Simulation summary

compound; space group; system; theory; remark; result
extra N atom at an interstitial site near the amorphous HfO2/amorphous InGaZn4O7 interface; -; 0.6 Å into the amorphous HfO2 from interface 2, bonded to 3 O at charge +5, bonded to 1 Hf + 1 In + 1 O + 1 Zn at charge -1; HSE06; "one site in one model; includes a wider rearrangement of the stack; not converged with the cell's size; its depth differs with its charge; this method missed its lab check; includes rebonding"; "vertical level above valence band of amorphous InGaZn4O7 (charge +5 to +4) 2.57 eV; relaxation energy after the vertical transition (charge +5 to +4) 1.35 eV; mass-weighted displacement ΔQ between the charge states (+5/+4) 4.5 amu^½ Å"
bare tetragonal SrTiO3(001), SrO-ended; -; ordered monolayer of the phosphonic acid C18H39O3P (R-PO(OH)2 → RPO3H* + H*, R = octadecyl, H* on a surface anion), grafting density 4.95 molecules/nm², 3 per simulation cell; optB88-vdW on rev-vdW-DF2 geometries; "this kind of calculation missed its lab check; such changes were mostly too negative"; change in work function on coating (the step in the vacuum level, with no band bending) 1.86 eV
monoclinic ZrO2(-111) hydroxylated to 4.5 bridged OH groups/nm²; -; "surface Zr atom (bonded to 6 O, and to N of the adsorbate; 1.5 Å below the adsorbate-free surface's top heavy atom) beside intact adsorbed NMe3, coverage = 0.75/nm2"; PBEsol ΔSCF on r2SCAN+rVV10 geometries; "its lab check passed, but had no case like this; its calibration, in a metal, may not carry over; less sure for a transition metal in a compound"; core-level Zr 3d5/2 binding energy (from the vacuum level of the adsorbate-free surface, calibrated to one measured line) 185.59 eV
zircon-type ZrSiO4; -; Au_{Zr}; r²SCAN; the spin is unsure; "unpaired electrons (charge +3) 0.0; unpaired electrons (charge +1) 0.0; unpaired electrons (charge 0) 1; unpaired electrons (charge -1) 0.0; unpaired electrons (charge -2) 1; unpaired electrons (charge -3) 0.0"
ordered Hf0.5Zr0.5O2; P-1, no. 2; Sr_{Hf}, ordered structure, atoms exchanged with the bulk elements; rev-vdW-DF2 with HSE06 band edges; not checked against measurements; "formation energy with Fermi level in mid gap 4.38 eV; most stable charge with Fermi level in mid gap -2 e"
monoclinic hafnium oxide; P21/c, no. 14; C_{O}-Si_{Hf} associate, oxygen site having 4 hafnium neighbours, mean distance 2.20 Å, excess of spin-up over spin-down worth 1 μB at charge +1 and 0 μB at charge 0; r²SCAN; "it has rearranged away from the named sites; one charge is never the lowest (negative U); such energies were too low in their lab check"; "vertical emission energy if radiative (electron capture at charge +1) 0.69 eV; vertical photoionization energy (electron release from charge 0) 2.95 eV"
Hf(N(CH3)2)4 + Si2H6 → Hf(N(CH3)2)3(SiH3) + SiH3N(CH3)2 (silylation, gas phase); -; -; PBE0-D3(BJ)//ωB97X-D3(BJ); not checked against measurements; reaction enthalpy at 298 K 35.7 kJ/mol
MgO(100), initially bare, with O swapped for 2 F at 5.7 nm⁻²; -; recoil ejection of F from the surface, outermost surface F, 3-fold coordinated to Mg, kicked straight out along the normal, lateral cell area 1.41 nm², 0 K; r2SCAN+rVV10 on r2SCAN geometries; not checked against measurements; frozen-atom removal energy (to take neutral F far away with every atom frozen) 7.71 eV